DFT (PBE) run on scheelite-type BaWO4 (remark: the highest of several in any direction) finished: LO phonon at Γ = 868 cm⁻¹
HSE06 hybrid DFT run on ZnWO4 (P2/c) (remark: the highest of several in any direction) finished: LO phonon at Γ = 926 cm⁻¹
revPBE+D3 run on Ba3V2O8 (R-3m) (remark: the highest of several in any direction) finished: LO phonon at Γ = 908 cm⁻¹
optB88-vdW run on cubic CoO (Fm-3m) (remark: the mean of the levels into which its lower symmetry splits it; the same as its TO mode, since it is a metal in this method) finished: LO phonon at Γ = 358 cm⁻¹; vs lab value: zone-centre LO phonon 520 cm⁻¹ (rock-salt, neutron scattering)
PBE+U run on double perovskite Ba2MgWO6 (Fm-3m) (remark: the highest of several) finished: LO phonon at Γ = 676 cm⁻¹
revPBE+D3 run on rocksalt EuTe (Fm-3m) (remark: the same as its TO mode, since it is a metal in this method) finished: LO phonon at Γ = 125 cm⁻¹; vs lab value: EuTe (phase not stated): zone-centre LO phonon 145 cm⁻¹ (1.8 K, resonant Raman scattering)
r²SCAN+D4 run on pyrochlore Nd2Zr2O7 (remark: the highest of several) finished: LO phonon at Γ = 671 cm⁻¹
RPBE run on double perovskite Cs2NaFeCl6 (remark: the highest of several) finished: LO phonon at Γ = 242 cm⁻¹
B3LYP run on PtSe2 (P-3m1) (remark: it relaxed far from the starting structure; the highest of several in any direction) finished: LO phonon at Γ = 231 cm⁻¹
HSEsol run on KEuGeS4 (P2_1) (remark: the highest of several in any direction) finished: LO phonon at Γ = 450 cm⁻¹
revPBE run on ZnCr2O4 (Fd-3m) (remark: the highest of several) finished: LO phonon at Γ = 632 cm⁻¹
revPBE+D3 run on BiTeI (P3m1) (remark: the highest of several in any direction) finished: LO phonon at Γ = 157 cm⁻¹
PBE0 run on delafossite CuCrO2 (remark: the highest of several in any direction) finished: LO phonon at Γ = 780 cm⁻¹
r²SCAN+D3 run on RbCoF3 (Pm-3m) (remark: the highest of several; with PBEsol+U's ε∞) finished: LO phonon at Γ = 475 cm⁻¹
r²SCANh run on chalcostibite CuSbS2 (Pnma) (remark: the highest of several in any direction) finished: LO phonon at Γ = 360 cm⁻¹
r²SCAN0 run on tausonite (SrTiO3) (remark: the highest of several) finished: LO phonon at Γ = 807 cm⁻¹
r²SCANh run on α-KHF2 (remark: the highest of several in any direction) finished: LO phonon at Γ = 1694 cm⁻¹
DFT (PBEsol) run on orthorhombic K3SbS4 (remark: the highest of several in any direction) finished: LO phonon at Γ = 378 cm⁻¹
r2SCAN meta-GGA run on inverse spinel MgFe2O4 (Imma) (remark: the highest of several in any direction; with HSE06's ε∞) finished: LO phonon at Γ = 744 cm⁻¹
HSE06 hybrid DFT run on scheelite SrWO4 (I4_1/a) (remark: the highest of several in any direction) finished: LO phonon at Γ = 921 cm⁻¹
r²SCAN+D3 run on SbSeI (Pnma) (remark: the highest of several in any direction) finished: LO phonon at Γ = 224 cm⁻¹
DFT (PBE) run on rocksalt InTe (remark: the same as its TO mode, since it is a metal in this method) finished: LO phonon at Γ = 77.0 cm⁻¹
DFT (PBE) run on CdCl2 (R-3m) (remark: the highest of several in any direction) finished: LO phonon at Γ = 221 cm⁻¹
B3LYP run on ilmenite CoTiO3 (remark: the highest of several in any direction) finished: LO phonon at Γ = 756 cm⁻¹